DFT (r2SCAN) gives SrPtAl in P213 an optical absorption per unit volume of a small spherical particle in water between 400 and 700 nm of 24 μm²/μm³ and an optical absorption per unit volume of a small spherical particle in water between 700 and 1350 nm of 8.6 μm²/μm³.
r2SCAN+U predicts that FeCoSr4O8 in #65 has a valence band edge splitting ΔEv between spin channels of 0.66 eV and a width of the fully spin-polarized energy window above the CBM of 0.50 eV.
r2SCAN+U predicts that Ba2Mn(PO4)2 in P21/c has an effective mass mn* for electrons 18° away from [10−1] of 0.49 m_e, an electron effective mass along b of 0.50 m_e and a me* at 33° from the (100) plane normal of 0.55 m_e.
DFT (r2SCAN) gives Sr2AuAl in P21/m an optical absorption per unit volume of a small spherical particle in water between 400 and 700 nm of 38 μm²/μm³ and an optical absorption per unit volume of a small spherical particle in water between 700 and 1350 nm of 7.2 μm²/μm³.